{"formula": "interstitial H near the amorphous SiO2/β-Ga2O3(010) interface", "case": "5.3 Å into the β-Ga2O3 from interface 2, bonded to 1 O at charge +1, bonded to 1 O at charge -1, Fermi level at the VBM of β-Ga2O3, against H2 molecules", "xc": "DFT-HSE06", "remark": "one site in one model; not checked against measurements", "formation energy (charge +1) [eV]": -3.01}
{"formula": "Al(CH3)2 adsorbed on Al-terminated RuAl(100) precovered with 16.7 O per nm²", "case": "1.07 nm² cell", "xc": "RPBE//rev-vdW-DF2", "remark": "the same calculation in rev-vdW-DF2 missed its lab check on clean surfaces; the surface itself rearranges; the layer rearranges into a lower form than its reference; an adsorbed state may be short-lived", "formation energy (against Al(s), CH4(g) and H2(g)) [eV]": -0.92}
{"formula": "O_i point defect near the interface of a-Al2O3 on a-SiO2", "case": "2.7 Å into amorphous Al2O3 from interface 1, bonded to 1 Al + 1 Si at charge 0 and to 3 Al at charge -2, EF at the VBM of amorphous Al2O3, vs O2 molecules", "xc": "HISS", "remark": "one site in one model; includes a wider rearrangement of the stack; not converged with the cell's size; not checked against measurements", "formation energy (charge -2) [eV]": 5.04}
{"formula": "Pt(C2H5)F5/Pt(111)", "xc": "r²SCAN+rVV10//rev-vdW-DF2", "remark": "the same calculation in rev-vdW-DF2 missed its lab check", "formation energy (against Pt(s), CH4(g), HF(g) and H2(g)) [eV]": 4.33}
{"formula": "interstitial C near the interface of SiO2 on 4H-SiC(11-20)", "case": "4.6 Å into the amorphous SiO2 from interface 2, bonded to 1 O + 1 Si at charge +2, bonded to 1 O + 2 Si at charge -2, Fermi level at the VBM of 4H-SiC, against graphite", "xc": "DFT-r2SCAN", "remark": "one site in one model; not converged with the cell's size; not checked against measurements", "formation energy (charge -1) [eV]": 6.84, "formation energy (charge -2) [eV]": 10.01}
{"formula": "molecular O2 at an interstitial site in a-In-Ga-O (In:Ga atomic ratio 3:1)", "case": "mean of sites neighboring voids, εF at the CBM, chemical potential set by O2 gas", "xc": "HISS", "remark": "a learned potential made the glass; not checked against measurements, and a related check on crystals missed; without dispersion", "formation energy (charge 0) [eV]": 1.43, "formation energy (charge -1) [eV]": 0.31, "formation energy (charge -2) [eV]": -0.26}
{"formula": "SiHI2 adsorbed on Co/Si-terminated CoSi(100) precovered with 8.5 Cl per nm²", "case": "1.17 nm² cell", "xc": "r²SCAN+rVV10//rev-vdW-DF2", "remark": "the same calculation in rev-vdW-DF2 missed its lab check on clean surfaces; the surface itself rearranges; the layer rearranges into a higher form than its reference, and a lower one may exist; the slab's lower magnetic state isn't used", "formation energy (against HI(g), SiH4(g) and H2(g)) [eV]": -0.51, "change in adsorption energy from the clean surface (positive if weaker) [eV]": 3.62}
{"formula": "atomic O on Cp-precovered Mo(321) (2.4 Cp/nm²)", "case": "A = 1.67 nm²", "xc": "r²SCAN+rVV10//rev-vdW-DF2", "remark": "the same calculation in rev-vdW-DF2 missed its lab check on clean surfaces; the layer has a lower arrangement that the search missed", "formation energy (against H2O(g) and H2(g)) [eV]": -1.83}